Simulation summary

scandium trialuminide (Pm3̄m), Mg substituting for Sc at the (111) superlattice intrinsic stacking fault (SISF), with a shift of 1/3[-1-12]; r²SCAN; Bader charge of Mg (on the site nearest the fault plane): 1.59 e; distance from Mg to its nearest atom (on the site nearest the fault plane): 2.864 Å; Bader charge of Mg (far from the fault): 1.59 e; distance from Mg to its nearest atom (far from the fault): 2.883 Å; relaxation volume (far from the fault): 1.2 Å³